First-principles data

Compound	Symmetry	Case	Theory	Remark	Result
Al2InSe2S2	Cm	-	r2SCAN	-	formation energy -0.80 eV per atom
tetragonal vanadium digermanide	I4/mmm	+1.8% [001]/[110] shear strain	PBEsol	without LO-TO splitting	highest zone-center phonon frequency 247 cm⁻¹
tetragonal AsAuLa	I4_1md	-	SCAN+rVV10	-	formation energy -1.22 eV per atom
cubic Mo2WZr	Fm-3m	-	PBEsol	-	elastic Debye temperature 346.9 K
HfTeH2	R3m	-	rev-vdW-DF2	-	formation energy -0.51 eV per atom
tetragonal CaF4Rb2	I4/mmm	-	r2SCAN	-	volume 19.6 Å³ per atom
rhombohedral InSbSc2	R-3m	-	PBEsol	-	density of states within about 0.2 eV of the Fermi level 0.490 states/eV per atom; mean Fermi velocity 5.073 10⁵ m/s; shear modulus (Hill average) 23.68 GPa; Young's modulus (Hill average) 62.98 GPa; elastic constant C11 93.57 GPa; elastic constant C12 34.17 GPa
monoclinic Al4As3BSb2	Cm	with the lattice vectors of Ga4BAs3Sb2	PBEsol	without LO-TO splitting	highest zone-center phonon frequency 585 cm⁻¹
orthorhombic CuSe2Y	Pnma	-	r2SCAN	-	formation energy -1.43 eV per atom
orthorhombic CaGa4YZn2	Amm2	-	PBEsol	without LO-TO splitting	highest zone-center phonon frequency 227 cm⁻¹
Sc2ZrZn	P4mm	-	MACE-MPA-0 (machine-learned potential)	-	elastic constant C44 50.40 GPa; Poisson's ratio (Hill average) 0.274; longitudinal speed of sound in a polycrystal 4.440 km/s; transverse speed of sound in a polycrystal 2.476 km/s; elastic Debye temperature 294.9 K
CaMgTe2	P4/mmm	-	revM06	doubtful: it includes the strain energy of another functional's geometry	energy of mixing from CaTe and MgTe in the Fm-3m structure 62.11 meV/atom